Calculated properties

- Sc5PBiAs3 (Imm2): PET-OMat-S (machine-learned potential) transverse acoustic velocity vT in polycrystalline form 2.888 km/s, elastic Debye temperature θD 343.3 K
- hafnium titanium rhodium silicide (HfTi₃Rh₄Si₄) (Pm, #6): PET-OMat-S (machine-learned potential) transverse acoustic velocity vT in polycrystalline form 3.225 km/s, elastic Debye temperature θD 436.0 K
- Cs2ZnSnTe2Se2 (C2): PET-OMat-S (machine-learned potential) transverse acoustic velocity vT in polycrystalline form 1.185 km/s, elastic Debye temperature θD 117.7 K
- La6Pd3PtGe4 (C2): PET-MAD-S 1.6 (machine-learned potential) transverse acoustic velocity vT in polycrystalline form 1.745 km/s, elastic Debye temperature θD 198.1 K
- cobalt copper nickel phosphide (Co₄Cu₃NiP₄) (I-42m, #121): PET-OMat-S (machine-learned potential) transverse acoustic velocity vT in polycrystalline form 2.181 km/s, elastic Debye temperature θD 327.3 K
- Ba₈Au₂P₂TeSeS₂ (Pm, #6): PET-OMAD-S (machine-learned potential) transverse acoustic velocity vT in polycrystalline form 1.839 km/s, elastic Debye temperature θD 186.1 K
- Y₄SeS₃Te₂ (C2, #5): r2SCAN transverse acoustic velocity vT in polycrystalline form 2.404 km/s, elastic Debye temperature θD 254.6 K
- ScMnPb (P4/nmm): r2SCAN transverse acoustic velocity vT in polycrystalline form 2.377 km/s, elastic Debye temperature θD 280.7 K
- Cr3NAs (I4/mcm): PBEsol (remark: doubtful) transverse acoustic velocity vT in polycrystalline form 4.072 km/s, elastic Debye temperature θD 607.6 K
- B3AlNAsP2 (Pm): MACE-MPA-0 (machine-learned potential) transverse acoustic velocity vT in polycrystalline form 4.384 km/s, elastic Debye temperature θD 629.0 K
- magnesium cadmium zinc telluride (MgCd₂ZnTe₄) (Cm, #8): MACE-MPA-0 (machine-learned potential) transverse acoustic velocity vT in polycrystalline form 1.664 km/s, elastic Debye temperature θD 170.6 K
- Mg₃RuPd₂In₂Ge (Amm2, #38): r2SCAN transverse acoustic velocity vT in polycrystalline form 2.320 km/s, elastic Debye temperature θD 297.4 K
- YLuSb2O8 (C2): PBEsol transverse acoustic velocity vT in polycrystalline form 3.311 km/s, elastic Debye temperature θD 478.4 K
- iridium bismuth oxide (Ir₂BiO₆) (P-31m, #162): PBEsol (remark: not the ground state) transverse acoustic velocity vT in polycrystalline form 2.358 km/s, elastic Debye temperature θD 337.2 K
- V-Mo-W compound V₁₂MoW (P-1, #2): PET-OMat-S (machine-learned potential) transverse acoustic velocity vT in polycrystalline form 1.790 km/s, elastic Debye temperature θD 252.6 K
- lanthanum aluminum lead germanide (La₂Al₂Pb₃Ge) (P3m1, #156): SevenNet-0 (machine-learned potential) transverse acoustic velocity vT in polycrystalline form 0.973 km/s, elastic Debye temperature θD 107.6 K
- HfTiInAl (I4/mmm): PET-OMAD-S (machine-learned potential) transverse acoustic velocity vT in polycrystalline form 2.530 km/s, elastic Debye temperature θD 317.9 K
- Ti3NiAg2Al15 (Cm): EAM (force field) (remark: doubtful: it relaxed to a cell whose proportions differ from the given one's by over 8%) transverse acoustic velocity vT in polycrystalline form 2.633 km/s, elastic Debye temperature θD 344.9 K
- Ba-Mg-Al-Ga compound Ba₄Mg₄AlGa₃ (I4mm, #107): PET-OMAD-S (machine-learned potential) transverse acoustic velocity vT in polycrystalline form 1.725 km/s, elastic Debye temperature θD 184.3 K
- Mg-Ni-Pd-Ag compound MgNi₂Pd₂Ag₄ (Immm, #71): EAM (force field) transverse acoustic velocity vT in polycrystalline form 1.966 km/s, elastic Debye temperature θD 262.0 K
- cesium rubidium lithium bromide (CsRbLi₂Br₄) (Imm2, #44): PBEsol+D3 transverse acoustic velocity vT in polycrystalline form 1.338 km/s, elastic Debye temperature θD 141.1 K
- Ti-Zn-Al-Ga compound Ti₁₀Zn₈AlGa (I4/mmm, #139): PET-OMat-S (machine-learned potential) transverse acoustic velocity vT in polycrystalline form 2.754 km/s, elastic Debye temperature θD 367.0 K
- Sr-Cu-Ag-Zn compound Sr₂CuAgZn (Cm, #8): HSE06 transverse acoustic velocity vT in polycrystalline form 1.690 km/s, elastic Debye temperature θD 187.1 K
- K4Ag2Au2SeS3 (Imm2): MACE-MPA-0 (machine-learned potential) transverse acoustic velocity vT in polycrystalline form 1.776 km/s, elastic Debye temperature θD 197.2 K
- Sr8TeSe5 (C2/m): PET-OMAD-S (machine-learned potential) transverse acoustic velocity vT in polycrystalline form 2.145 km/s, elastic Debye temperature θD 217.4 K
- titanium manganese gallium carbide (TiMnGaC) (P6₃mc, #186): PBEsol transverse acoustic velocity vT in polycrystalline form 3.974 km/s, elastic Debye temperature θD 574.3 K
- Ni-Co-Cu compound Ni₅Co₂Cu₄ (Cm, #8): MACE-MPA-0 (machine-learned potential) transverse acoustic velocity vT in polycrystalline form 2.959 km/s, elastic Debye temperature θD 438.3 K
- zinc cadmium mercury telluride (ZnCdHg₆Te₈) (Pm, #6): PET-MAD-S 1.6 (machine-learned potential) transverse acoustic velocity vT in polycrystalline form 1.374 km/s, elastic Debye temperature θD 141.2 K
- La-Cu compound La₃Cu (Imm2, #44): PBEsol transverse acoustic velocity vT in polycrystalline form 1.504 km/s, elastic Debye temperature θD 164.6 K
- silver aluminum gallium telluride (Ag₂AlGaTe₄) (I-4, #82): PET-OMat-S (machine-learned potential) transverse acoustic velocity vT in polycrystalline form 1.731 km/s, elastic Debye temperature θD 182.7 K
- strontium calcium tungsten oxide (SrCaW₂O₈) (P2, #3): PET-OMat-S+D3(BJ) (machine-learned potential) transverse acoustic velocity vT in polycrystalline form 2.508 km/s, elastic Debye temperature θD 347.7 K
- Hg-Mo-Ni-Ir compound HgMoNiIr (I4/mmm, #139): PET-OMat-S (machine-learned potential) transverse acoustic velocity vT in polycrystalline form 2.139 km/s, elastic Debye temperature θD 286.9 K